Computed values

We ran r2SCAN+U on a ludwigite Ni5SnO10B2(010) slab and found that its surface energy is 1.4 J/m².
We ran r²SCAN on the (001) surface of Ti2Be2Ga (P4/mbm) and found that its surface energy is 2.5 J/m².
We ran GGA-PBEsol on the (210) surface of Tb2MgGe2 (terbium magnesium germanide) (P4/mbm, no. 127) and found that its surface energy is 1.4 J/m².
When the (001) surface of Ti3Ta2MoB4 (Amm2) is calculated with r²SCAN, the surface energy is 3.0 J/m².